DFT results

DFT-PBE run on RuIr [P4/mmm, #123], 1:1 superlattice finished: ρλ along the c-axis = 4.142 10⁻¹⁶ Ω m²
DFT-PBEsol run on gamma-TiAl [P4/mmm], 1 + 1 superlattice finished: ρλ along the c-axis = 10.15 10⁻¹⁶ Ω m²
DFT-PBE run on CdAg [P-6m2], 3 + 3 superlattice finished: ρλ along the c-axis = 11.66 10⁻¹⁶ Ω m²
DFT-r2SCAN run on In [I4/mmm] finished: ρλ along the c-axis = 8.011 10⁻¹⁶ Ω m²
DFT (LDA) run on AgPb [P4/mmm, #123], 1:1 superlattice finished: ρλ along the c-axis = 10.22 10⁻¹⁶ Ω m²
DFT-PBEsol run on TaMo [P4/nmm], 2 + 2 superlattice finished: ρλ along the c-axis = 7.835 10⁻¹⁶ Ω m²
DFT-PBEsol run on osmium (Os) [P6_3/mmc, #194] finished: ρλ along the c-axis = 4.312 10⁻¹⁶ Ω m²
DFT-r2SCAN run on RuPd [R-3m, #166], 1:1 superlattice finished: ρλ along the c-axis = 4.530 10⁻¹⁶ Ω m²